First-principles data

hexagonal Mo-Ir compound MoIr3 (P6_3/mmc), (0001) facet, d_slab = 4.4 Å by mBEEF → electronic density of states near the Fermi level (within about 0.2 eV) 1.090 states/eV per atom
rhombohedral potassium metathioborate (R-3c), (10-11) facet, d_slab = 10.7 Å by HSE12s → VBM depth below vacuum 5.90 eV
tetragonal aluminium monoxycarbide (I-42d), neutral hydrogen interstitial (H(i)), simulation box of 32 atoms by rVV10 (remark: doubtful) → net spin magnetisation per cell 0.255 Bohr magnetons, largest atomic spin magnetic moment 0.004 Bohr magnetons
monoclinic Hf2Zr2CoRuSi4 (Cm) by MACE-MPA-0 (machine-learned potential) → cell volume per atom 16.2 Å^3/atom
monoclinic hafnium palladium nickel silicide Hf2PdNiSi4 (Pm), antimony atom occupying a silicon lattice site (Sb(Si)) (site 4 of 4), 1 of 16 replaced by HSEsol → electronic density of states near the Fermi level (within about 0.4 eV) 0.358 states/eV per atom
Cr2AsPS8 (Cm) by HSE06 → magnetic moment per atom 0.50 Bohr magnetons per atom
cubic Mg-Hf-Zn compound MgHfZn2 (Fm-3m), gold atom occupying a zinc lattice site (Au(Zn)), 1 of 16 replaced by r²SCAN → electronic density of states near the Fermi level (within about 0.4 eV) 0.298 states/eV per atom
SrHfZr2N4 (R3m), Ti substituting for Zr (site 2 of 2), 1 in 8 by PET-OMat-S (machine-learned potential) → ΔE_sub 0.70 eV
monoclinic W3Se3S2Te (Cm) by PET-OMat-S+D3(BJ) (machine-learned potential) → cell volume per atom 20.0 Å^3/atom
monoclinic ordered Mg0.25Cd0.75S0.5Te0.5 (Cm), (010) facet, d_slab = 4.3 Å by PBEsol → surface energy per unit area 0.30 J m⁻²
triclinic Co-Pt-Cu compound CoPt3Cu4 (P-1) by EAM (force field) → cell volume per atom 12.4 Å^3/atom
monoclinic K2HSBr (P2_1/m), (010) facet, d_slab = 12.0 Å by mBEEF → calculated direct gap Eg,dir 3.718 eV
MgTa2Pd9 (P4/mmm), neutral Ta vacancy, 24-atom cell by MS-PBEl → electronic density of states near the Fermi level (within about 0.4 eV) 0.639 states/eV per atom
tetragonal Co-Cu compound CoCu8 (I4/mmm) by MACE-MPA-0 (machine-learned potential) → cell volume per atom 11.9 Å^3/atom
monoclinic cadmium zinc oxide CdZn5O6 (Cm) by PBEsol → calculated energy band gap 0.37 eV
hexagonal Hf-Pt-In compound Hf6PtIn2 (P-62m), neutral platinum-on-indium antisite defect (Pt(In)), 27-atom supercell, referenced to the pure elements by HSE06 (remark: doubtful: it includes the strain energy of another functional's geometry) → formation enthalpy -1.32 eV